Calculated properties

Hf_Zr (site 1 of 2) in GaZn2NiIr2Zr3 (space group Cm) (site fraction 1/9) was studied in rVV10, where its average DOS within approximately ±0.4 eV of the Fermi level equals 0.641 states/eV per atom. A neutral H interstitial in Cd6S5Se (space group P2/m) (48-atom cell) was studied in hybrid DFT (HSE06), where its calculated widest DOS gap near the Fermi level EF equals 0.813 eV and its calculated E_LUMO − E_HOMO equals 0.000 eV.